Calculated properties

gas-phase dissociative ionization e⁻ + TaO(OMe)2 → TaO(OMe) + OCH3⁺ (rearranged) + 2 e⁻ / PBE0-D3(BJ)//ωB97X-D3(BJ) (remark: not checked against measurements) / thermochemical onset at 0 K: 12.29 eV
the gas-phase dissociative electron attachment e⁻ + C2H3F → C2H3⁻ + F, parent molecule: fluoroethylene / r2SCAN-D4//ωB97X-D3(BJ) (remark: not checked against measurements) / thermochemical onset at 0 K: 4.72 eV
gas-phase dissociative ionization e⁻ + GaMe(NH3) → GaMe + NH3⁺ + 2 e⁻ / PBE0-D3(BJ)//ωB97X-D3(BJ) (remark: not checked against measurements) / thermochemical onset at 0 K: 10.35 eV
gas-phase ion-pair dissociation e⁻ + InFCl<sub>2</sub> → InFCl⁺ + Cl⁻ + e⁻ / r2SCAN-D4//ωB97X-D3(BJ) (remark: not checked against measurements) / thermochemical onset at 0 K: 8.62 eV
dissociative electron ionisation of an isolated GaCl<sub>2</sub>I molecule into GaCl<sub>2</sub>⁺, atomic iodine and 2 outgoing electrons / B2GP-PLYP-D3(BJ)//ωB97X-D3(BJ) (remark: not checked against measurements) / thermochemical onset at 0 K: 11.05 eV
the gas-phase dissociative ionization e⁻ + OCH2CF3 → CF3⁺ + HCHO + 2 e⁻, parent molecule: 2,2,2-trifluoroethoxyl radical / CCSD(T)//ωB97X-D3(BJ) (remark: not checked against measurements) / thermochemical onset at 0 K: 9.81 eV
gas-phase dissociative electron attachment e⁻ + AlBr3(PMe3) → AlBr2(PMe3)⁻ + Br / PBE0-D3(BJ)//ωB97X-D3(BJ) (remark: not checked against measurements) / thermochemical onset at 0 K: 3.01 eV
gas-phase dissociative electron attachment e⁻ + tBuNHNH2 → (CH3)3CNNH2 + H⁻, parent molecule: tert-butylhydrazine / B2GP-PLYP-D3(BJ)//ωB97X-D3(BJ) (remark: not checked against measurements) / thermochemical onset at 0 K: 2.79 eV
the gas-phase ion-pair formation e⁻ + Si(NMe2)2(NEtMe) → Si(NMe2)(NEtMe)⁺ + NMe2⁻ + e⁻ / PBE0-D3(BJ)//ωB97X-D3(BJ) (remark: not checked against measurements) / thermochemical onset at 0 K: 8.84 eV
gas-phase dissociative ionization e⁻ + GaHMeCl → GaHMe + Cl⁺ + 2 e⁻ / B2GP-PLYP-D3(BJ)//ωB97X-D3(BJ) (remark: not checked against measurements) / thermochemical onset at 0 K: 17.52 eV
the gas-phase dissociative electron attachment e⁻ + GaFCl2 → GaCl2⁻ + F / r2SCAN-D4//ωB97X-D3(BJ) (remark: not checked against measurements) / thermochemical onset at 0 K: 2.16 eV
the gas-phase ion-pair formation e⁻ + PH(NHMe)2 → PH(NHMe)⁻ + NHMe⁺ (rearranged) + e⁻ / B2GP-PLYP-D3(BJ)//ωB97X-D3(BJ) (remark: not checked against measurements) / thermochemical onset at 0 K: 8.47 eV
gas-phase ion-pair formation e⁻ + AlMe2Br → AlMe2⁺ + Br⁻ + e⁻ / ωB97M-V//ωB97X-D3(BJ) (remark: not checked against measurements) / thermochemical onset at 0 K: 7.36 eV
OH⁻ formation from gaseous Al(OH)<sub>2</sub> by electron-induced ion-pair dissociation, leaving Al(OH)⁺ / PBE0-D3(BJ)//ωB97X-D3(BJ) (remark: not checked against measurements) / thermochemical onset at 0 K: 10.67 eV
gas-phase ion-pair formation e⁻ + BMe2(OtBu) → BMe2⁺ + OtBu⁻ + e⁻ / ωB97M-V//ωB97X-D3(BJ) (remark: not checked against measurements) / thermochemical onset at 0 K: 9.91 eV
electron-induced loss of a singly charged hydrogen cation from gas-phase GaHFCl leaving neutral GaFCl and 2 free electrons / CCSD(T)//ωB97X-D3(BJ) (remark: not checked against measurements) / thermochemical onset at 0 K: 16.99 eV